| formula | symmetry | system | theory | remark | result |
|---|---|---|---|---|---|
| molybdenum (Mo) | Im-3m, no. 229 | solute In on the (110) surface, unreconstructed, with the step along [1-11], on the vicinal (5 4 -1) surface with terraces 11.5 Å wide, one In per 8.1 Å of step, with In in place of a top-layer Mo atom at the step's foot | PBEsol | - | height relative to the unrelaxed step edge -1.71 Å; lateral position relative to the bulk-terminated step edge (lower-terrace side positive) 1.58 Å; minimum In-Mo distance 2.74 Å |
| OH-terminated amorphous SiO2 (4.1 OH nm⁻²) | - | reaction [C4H12NSi]* + Ru(chd)(CO)3 → [C4H12NSi]Ru(chd)(CO)2* + CO (Ru(chd)(CO)3 = tricarbonyl(1,3-cyclohexadiene)ruthenium) at a full inhibitor layer of bis(dimethylamino)dimethylsilane (bound by SiMe2(NMe2)2 + H* → SiC4H12N* + C2H7N; 2.1 per nm²), 1.45 nm² cell | r2SCAN+rVV10 | not checked against measurements; one patch of a glass that a learned potential made; the slab has a lower form | E(adsorbed products) − E(separated reactants) 0.73 eV |
| InF3(01-12) | - | reaction In* + 3 F* + C2H6(g) → In vacancy + InF2(C2H5)(g) + HF(g) at a top In atom (originally bonded to 6 F), 1.17 nm² cell | RPBE//r2SCAN+rVV10 | r2SCAN+rVV10 missed its lab check on which materials etch | overall reaction energy per atom removed 3.78 eV |
| a-InGaZnO4 cooled at a rate of 3 × 10¹² K/s | - | O atom (bonded to 1 In, 1 Ga and 1 Zn at 1.80 to 2.06 Å), defect-free, quenched sample 5 | HSE06 on r2SCAN geometries | such values missed their lab check; a learned potential made the glass | ¹⁷O quadrupole coupling C_Q (eQV_zz/h) 4.79 MHz |
| 3C-silicon carbide | F-43m, no. 216 | substitutional Hf on the Si site, neutral, 1e20 defects/cm³ | r2SCAN + T-matrix and Boltzmann transport | this method missed its lab check | κ_L (300 K, defect mass perturbation only) 180 W/m·K; κ_lat at 300 K with the defect modeled as a pure force-constant perturbation 297 W/m·K |
| diamond cubic Si | Fd-3m | As on Si's site next to Zn on Si's site, charge 0, spin 1/2, about Cs symmetry, nucleus: Si with 1 Zn at 2.34 Å and 3 Si at 2.34 Å, 3.96 Å from the atom with the most spin | r2SCAN on HSE06 geometries | rough, as it's sensitive to the k-mesh; the isotropic part lacks core polarization | isotropic part of the ²⁹Si hyperfine tensor 6.72 MHz; anisotropic ²⁹Si hyperfine constant b (A∥ = a + 2b) -1.22 MHz |
| bare wurtzite ZnO(10-10) | - | surface O atom (bonded to 3 Zn, and to Hf of the adsorbate; 1.1 Å below the adsorbate-free surface's top heavy atom; one of 2 alike) beside the adsorbed product of the step Hf(NMe2)3* → Hf(NMe2)2* + NMe2* (earlier: Hf(NMe2)4 dissociates at its bond to NMe2), coverage 0.75 per nm² | r2SCAN ΔSCF on r2SCAN+rVV10 geometries | its lab check passed, but had no case like this; the product may have lower forms | oxygen 1s ionisation energy referred to the adsorbate-free surface's vacuum level after calibration against a single measured line 535.54 eV; binding energy offset of the oxygen 1s photoemission peak from the substrate's own peak 0.07 eV; initial-state component of the O 1s binding energy shift with respect to the substrate line -0.04 eV; ΔBE_final(O 1s) vs. substrate peak 0.11 eV |
| the reaction Ir(acac)(CO)2(g) + 3 (CH3)2NNH2(g) → Ir(s) + 3 CH3NCH2(g) + 3 HCN(g) + 4 CO(g) + 13/2 H2(g) | - | acac: acetylacetonate | ωB97M(2) with measured sublimation enthalpies | the same calculation in ωB97M-V missed its lab check | reaction enthalpy at 298 K 7.33 eV |